First-principles data

| Formula | Symmetry | System | Method | Remark | a_iso(⁷³Ge) [MHz] | Anisotropic ⁷³Ge hyperfine coupling constant b (A∥ = a + 2b) [MHz] |
|---|---|---|---|---|---|---|
| diamond-cubic Ge | Fd-3m | Y on Ge's site, at the measured lattice, charge 0, spin 1/2, about C3v symmetry, nucleus: Ge with 4 Ge at 2.43 to 2.61 Å and 1 Y at 2.92 Å, 5.68 Å from the atom with the most spin, mean of 3 alike | DD-PBE0 on HSE06 geometries | this charge is never the stable one; probably depends on the cell's size; sensitive to the k-mesh; the isotropic part lacks core polarization | -5.30 | -1.64 |
| rutile germanium dioxide | - | point defect W_{Ge}, charge +1, spin 1/2, about D2h symmetry, nucleus: Ge with 6 O at 1.87 to 1.94 Å, 3.47 Å from the atom with the most spin, mean of 4 alike | HSE06 | the isotropic part lacks core polarization | -11.4 | -0.42 |